rock-salt AgBr by DFT (r2SCAN) -> mass density 6.44 g/cm^3, formation energy with respect to competing phases -54 meV per atom, cohesive energy 2.56 eV/atom; vs measured: density 6.47 g/cm³ (single crystal, 293 K), cohesive energy 496.8 kJ/mol, or 2.5745 eV per atom (enthalpy of atomisation at 298 K)
α-cristobalite AlPO4 by DFT (PBE) -> magnetic moment 0.00 μ_B/atom